Within TASK, C on O's site with added H near the interface of amorphous SiO2 on amorphous InGaZnO4 (model 2) (1.7 Å into the amorphous SiO2 from interface 1) (remark: one site in one model; a metastable level in HSE06; the passivant doesn't stay bonded at the defect; includes a wider rearrangement of the stack; an unsure charge correction; the same calculation in HSE06 missed its lab check) is found to have a (+4/+3) charge transition level above the VBM of amorphous InGaZnO$_4$ of 1.28 eV.